| Compound | Space group | Case | Method | On-current of the p-type transistor [μA/μm] |
|---|---|---|---|---|
| AlGaAs2 | Pna21 | carriers: holes, level: amset, length: 16, thickness: 5, oxide: 1, gates: 2, supply: 0.7, off: -8 | DEVSIM, from AMSET on r2SCAN's bands | 943 |
| Ga2ZnGeAsP3 | Cm | carriers: holes, level: amset, length: 16, thickness: 5, oxide: 1, gates: 2, supply: 0.7, off: -8 | DEVSIM, from AMSET on r2SCAN's bands | 966 |